Q: What does MACE-MPA-0 (machine-learned potential) give for the aluminum tin oxide Al2SnO5 [Cmcm, No. 63] (-0.8% isotropic strain within the (001) plane)?
A: The volume per atom is 11 Å³/atom.